Computed values

* elementary step CH3CHCH* + * → CH2CHCH* + H* on Mo5Si3(110) with Si termination: optB88-vdW//rev-vdW-DF2 (remark: the same calculation in rev-vdW-DF2 missed its lab check; a much lower path may exist) intrinsic activation energy of the surface step, from the adsorbed reactant 1.24 eV
* the reaction Al(CH3)3* → Al(CH3)2* + CH3* on Ru(0001) precovered with 5.9 Cl per nm², 1.02 nm² cell: optB88-vdW//rev-vdW-DF2 (remark: the same calculation in rev-vdW-DF2 missed its lab check on clean surfaces' barriers) intrinsic activation energy of the surface step, from the adsorbed reactant 0.12 eV, Ea,app (from the gas-phase reactant) -1.15 eV
* decomposition of chemisorbed or physisorbed SiClF3 to surface-bound SiClF2 and F on Co/Si-terminated CoSi2(110): RPBE//rev-vdW-DF2 (remark: DFT didn't follow the whole path; the reactant is unbound in this method, so this means little) intrinsic activation energy of the surface step, from the adsorbed reactant 1.29 eV
* NO* → N* + O* on Al-terminated NiAl(100): RPBE//rev-vdW-DF2 intrinsic activation energy of the surface step, from the adsorbed reactant 0.04 eV
* cleavage of ZrF4* into ZrF3* + F* on a D0₂₃ ZrAl3(110) slab terminated by Al: r2SCAN+rVV10//rev-vdW-DF2 (remark: the same calculation in rev-vdW-DF2 missed its lab check) intrinsic activation energy of the surface step, from the adsorbed reactant 1.22 eV, Ea,app (from the gas-phase reactant) -1.36 eV
* (CH3)2NNH2(a) → N(CH3)2(a) + NH2(a) on Ir(111) precovered with 2.9 × 10¹⁴ PF3/cm², 1.03 nm² cell: rev-vdW-DF2 (remark: this method missed its lab check on clean surfaces' barriers) intrinsic activation energy of the surface step, from the adsorbed reactant 0.25 eV, transition-state energy relative to that on the clean surface, both referenced to the gas phase -0.08 eV
* the reaction CH3OH* → CH3O* + H* on Mo(110) precovered with 2.9 (CH3)3CN per nm², 1.75 nm² cell: RPBE//rev-vdW-DF2 (remark: the reactant is unbound in this method, so this means little) intrinsic activation energy of the surface step, from the adsorbed reactant 0.29 eV
* elementary step CH3CHNCH3* + * → CH3CNCH3* + H* on Ni2Al3(10-11) with Al termination: RPBE//rev-vdW-DF2 intrinsic activation energy of the surface step, from the adsorbed reactant 0.51 eV, Ea,app (from the gas-phase reactant) -0.85 eV
* elementary step SiBr3N(CH3)2* → N(CH3)2* + SiBr3* over silicon-terminated ZrSi2(021) indexed with c < a < b: rev-vdW-DF2 (remark: this method missed its lab check; only an estimate, as no saddle converged) intrinsic activation energy of the surface step, from the adsorbed reactant 1.03 eV, Ea,app (from the gas-phase reactant) 0.26 eV
* surface reaction Mo(CO)6* → Mo(CO)5* + CO* over Si-terminated tetragonal MoSi2(112) pre-covered by 19.4 Mo atoms per square nanometre, 1.65 nm² cell: optB88-vdW//rev-vdW-DF2 (remark: the same calculation in rev-vdW-DF2 missed its lab check on clean surfaces' barriers; an adsorbed state may be short-lived; only an estimate, as no saddle converged) intrinsic activation energy of the surface step, from the adsorbed reactant 0.01 eV
* the reaction Si2Cl6* → SiCl2SiCl3* + Cl* on Si-terminated NbSi2(10-12) precovered with 5.2 I per nm², 1.53 nm² cell: optB88-vdW//rev-vdW-DF2 (remark: the same calculation in rev-vdW-DF2 missed its lab check on clean surfaces' barriers; DFT didn't follow the whole path) intrinsic activation energy of the surface step, from the adsorbed reactant 1.20 eV, Ea,app (from the gas-phase reactant) 0.42 eV
* CCHCHCHCCC* fragmentation step giving CCHCHCHC* + C2* on a RuAl(110) slab with an Al/Ru mixed termination: optB88-vdW//rev-vdW-DF2 (remark: the same calculation in rev-vdW-DF2 missed its lab check) intrinsic activation energy of the surface step, from the adsorbed reactant 0.71 eV